Simulation summary

## bimolecular gas-phase exchange RuCl4 + AlH(CH3)2 → RuHCl3 + Al(CH3)2Cl
ωB97X-D3(BJ) results
remark: a ground state's spin is unsure
distance between the Ru and Cl atoms of the reacting bond in the first reactant: 2.16 Å
Mayer's bond order for the reacting ruthenium-chlorine bond in the first-listed reactant: 1.10
Hirshfeld charge of Ru in the first reactant: 0.51 e